With r2SCAN, we obtain for Au incorporated on the N sublattice in Nb2N (niobium nitride) (#162) (lowest-energy inequivalent site, rich limits bounded by the elemental phases or spontaneous vacancy formation, competing compounds not considered) (remark: not checked against measurements) a solution energy (Nb-rich, Au from bulk Au) of 4.92 eV and a solution energy (N-rich, Au from bulk Au) of 8.07 eV. With r2SCAN, we obtain for Si on Ge's site next to interstitial O in diamond-cubic Ge (Fd-3m) (at the measured lattice, charge 0, Cs symmetry, local vibrational mode: the 4th highest of 4, an asymmetric Ge-Si-Ge stretch) a harmonic wavenumber of 406 cm-1 and a harmonic wavenumber (³⁰Si in place of ²⁸Si at the defect's Si) of 395 cm-1. With HISS, we obtain for B on Si's site with added H near the interface of pseudomorphic Si0.75Ge0.25 on Si(001) (z = 0.7 Å into Si, with z = 0 at interface 1) (remark: one site in one model; not checked against measurements) a binding energy (positive if bound) relative to a free H atom (Fermi level at the VBM of Si0.75Ge0.25) of 2.29 eV, a binding energy (positive if bound) relative to a free H atom (Fermi level at mid-gap of Si0.75Ge0.25) of 1.70 eV and a binding energy (positive if bound) relative to a free H atom (Fermi level at the CBM of Si0.75Ge0.25) of 1.11 eV. Calculations on the reaction Ni(CH2CHCH2)(Cp)* → Ni(CH2CHCH2)* + (Cp)* on Si-terminated NiSi2(111) precovered with 15.6 Ni per nm² (1.15 nm² of surface per periodic cell) with r2SCAN+rVV10//rev-vdW-DF2 (remark: the same calculation in rev-vdW-DF2 missed its lab check on clean surfaces' barriers; close to its periodic image, so may depend on the cell's size; it binds differently on the clean surface; the clean surface's value is doubtful) yield an energy of the transition state less that on the clean surface, both relative to the gas of -1.22 eV. With r2SCAN+rVV10, we obtain for the etch step (*Ge)(*GeH)(*Si)SiH → the surface without it + SiH2(g) (SiH2 leaving, with its neighbour's H) on Si₀.₅Ge₀.₅(100)-2×1 with one H saturating the dangling bond of each dimer atom (at the Si that starts bonded to H at 1.49, Si at 2.36, Ge at 2.40 and Ge at 2.45 Å, whose 2.40 Å bond breaks, whose 2.36 Å bond breaks, whose 2.45 Å bond breaks, 1.22 nm² cell) (remark: for the first to leave a perfect terrace; one random arrangement of the alloy; other bonds change too) a zero-point correction to the reaction energy (to the separated products) of -0.18 eV. With r2SCAN on r2SCAN+rVV10 geometries, we obtain for the reaction Si-C + H2S → Si-SH + H-C of one molecule with one Si-C bond in a-SiC:H (42 at.% H, Si₄₀C₄₄H₆₀) (one 1.9 Å bond, chosen for its low-lying saddle point, between the attacked Si (bonded to 4 C) and the leaving C (bonded to 4 Si, at 86°, 121° and 122° to the bond)) (remark: barely checked against measurements; the glass is a bond-switching model; probably about 0.2 eV too low, to judge by coupled cluster on molecules) a transition-state energy (relative to the free gas and the empty glass) of 1.71 eV and an activation barrier (from the molecule's lowest state beside the bond) of 1.04 eV. Calculations on the reaction O-Sb(OEt)2* → O-Sb(OH)(OEt)* + CH2=CH2 (alkene elimination; following O-H* + Sb(OEt)3 → O-Sb(OEt)2* + EtOH; the grafted Sb is bonded to one O of the surface) on α-cristobalite SiO2(101) with 4.9 single silanols per nm² (1.63 nm² cell) with r2SCAN+rVV10 (remark: not checked against measurements) yield an activation barrier of 2.17 eV and a reverse barrier (from the adsorbed products) of 1.27 eV. With r2SCAN, we obtain for an As dangling bond, one As, one Ga and one In backbond, near the Al₂O₃/In₀.₅Ga₀.₅As(001) interface with As-terminated In₀.₅Ga₀.₅As (1.4 Å into the In0.5Ga0.5As from interface 2, the lower As-terminated (001) face of In0.5Ga0.5As against Al2O3, total charge 0, reaction: As-H → H in one of that atom's back bonds) (remark: one path at one site in one model; the bonds that change differ from those named; not checked against measurements) an energy of the transition state relative to the neutral passivated site alone of 0.86 eV and an energy of the final state relative to the neutral passivated site alone of -0.49 eV.